First-principles data

When Pd13Te3 [Fd-3m] is calculated with r2SCAN meta-GGA, the abs. cross section per particle volume (small sphere in water, 400–700 nm) is 20 μm²/μm³ and the abs. cross section per particle volume (small sphere in water, 700–1350 nm) is 5.6 μm²/μm³.
When Zr2TiPd4As4 [Pm, monoclinic] is calculated with r2SCAN meta-GGA, the minimum Pd–As interatomic distance is 2.49 Å, the minimum Ti–As interatomic distance is 2.54 Å and the minimum Zr–As interatomic distance is 2.75 Å.